DFT results

| formula | symmetry | theory | static dielectric constant κ | experiment |
|---|---|---|---|---|
| anorthite (CAS2) | No. 2 | r²SCAN | 7.2 | static permittivity = 7.4 (ceramic, at microwave frequency) |
| IrNb<sub>3</sub>P<sub>6</sub>O<sub>24</sub> | No. 146 | r²SCAN | 11.0 | - |
| Rb3PO4 | Pnma | r²SCAN | 6.7 | - |
| Zn2Fe3VO8 | C2/m | r2SCAN+U and HSE06 | 14.9 | - |